First-principles data

A C atom (bonded to 3 H and Al) of intact adsorbed AlMe3 on pristine TiN(100) (coverage 0.86 per nm²) was studied in r2SCAN ΔSCF on r2SCAN+rVV10 geometries (remark: not checked against measurements), where its initial-state part of the C 1s shift (relative to C bonded to 3 H and Al in gaseous AlMe3, after adding the adsorbate-free surface's work function) equals -0.33 eV.